Calculated properties

Formula, Space group, System, measured, Theory, Remark, Result
Be2YbP2, "P-3m1, No. 164", "temperature: 300, grain: 50", -, r²SCAN+rVV10, without scattering by electrons, lattice thermal conductivity in its best direction at 300 K by the Boltzmann equation in r2SCAN 23.99 W/(m K); mean lattice thermal conductivity with one isotope of each element at 300 K by the Boltzmann equation in r2SCAN 21.15 W/(m K); lattice thermal conductivity along a at 300 K by the Boltzmann equation in r2SCAN 23.99 W/(m K); lattice thermal conductivity along b at 300 K by the Boltzmann equation in r2SCAN 23.99 W/(m K); lattice thermal conductivity along c at 300 K by the Boltzmann equation in r2SCAN 14.84 W/(m K)
BiS2, "C2/m, No. 12", -, -, r²SCAN+rVV10, -, lattice thermal conductivity in its best direction at 300 K by the Boltzmann equation in r2SCAN 2.47 W/(m K)
Al2Si2O7, "P-1, No. 2", temperature: 300, -, r2SCAN meta-GGA, -, lattice thermal conductivity in its best direction at 300 K by the Boltzmann equation in r2SCAN 27.62 W/(m K); mean lattice thermal conductivity with one isotope of each element at 300 K by the Boltzmann equation in r2SCAN 25.18 W/(m K); share of the heat-carrying phonons' scattering that is by four-phonon collisions at 300 K by the Boltzmann equation in r2SCAN 7.6 %; free path beyond which half of the heat is carried at 300 K by the Boltzmann equation in r2SCAN 120.2 nm; lattice thermal conductivity along a at 300 K by the Boltzmann equation in r2SCAN 26.48 W/(m K); lattice thermal conductivity along b at 300 K by the Boltzmann equation in r2SCAN 22.25 W/(m K)
Zn5Ga12O2N14, Imm2, "temperature: 300, grain: 100", -, r2SCAN meta-GGA, -, lattice thermal conductivity in its best direction at 300 K by the Boltzmann equation in r2SCAN 49.82 W/(m K); mean lattice thermal conductivity with one isotope of each element at 300 K by the Boltzmann equation in r2SCAN 39.30 W/(m K); share of the heat-carrying phonons' scattering that is by four-phonon collisions at 300 K by the Boltzmann equation in r2SCAN 4.3 %; free path beyond which half of the heat is carried at 300 K by the Boltzmann equation in r2SCAN 253.4 nm; lattice thermal conductivity along a at 300 K by the Boltzmann equation in r2SCAN 49.82 W/(m K); lattice thermal conductivity along b at 300 K by the Boltzmann equation in r2SCAN 8.22 W/(m K)
ordered Mg0.75Cd0.25Sb2, "P1, No. 1", -, -, r²SCAN+rVV10, -, lattice thermal conductivity in its best direction at 300 K by the Boltzmann equation in r2SCAN 3.43 W/(m K)
CsSbAs, "C2/m, No. 12", temperature: 300, -, r²SCAN+rVV10, -, lattice thermal conductivity in its best direction at 300 K by the Boltzmann equation in r2SCAN 1.52 W/(m K); mean lattice thermal conductivity with one isotope of each element at 300 K by the Boltzmann equation in r2SCAN 0.90 W/(m K); share of the heat-carrying phonons' scattering that is by four-phonon collisions at 300 K by the Boltzmann equation in r2SCAN 19.2 %; free path beyond which half of the heat is carried at 300 K by the Boltzmann equation in r2SCAN 6.3 nm; lattice thermal conductivity along a at 300 K by the Boltzmann equation in r2SCAN 0.47 W/(m K); lattice thermal conductivity along b at 300 K by the Boltzmann equation in r2SCAN 1.52 W/(m K)
BeI2, I41/acd, -, -, r²SCAN+rVV10, -, lattice thermal conductivity in its best direction at 300 K by the Boltzmann equation in r2SCAN 0.93 W/(m K)
delafossite AlCuO2, "R-3m, No. 166", temperature: 300, "thermal conductivity 3.5 W/(m K) (delafossite, 298 K)", r2SCAN meta-GGA, -, lattice thermal conductivity in its best direction at 300 K by the Boltzmann equation in r2SCAN 74.93 W/(m K); mean lattice thermal conductivity with one isotope of each element at 300 K by the Boltzmann equation in r2SCAN 63.36 W/(m K); share of the heat-carrying phonons' scattering that is by four-phonon collisions at 300 K by the Boltzmann equation in r2SCAN 8.9 %; free path beyond which half of the heat is carried at 300 K by the Boltzmann equation in r2SCAN 83.5 nm; lattice thermal conductivity along c at 300 K by the Boltzmann equation in r2SCAN 74.93 W/(m K)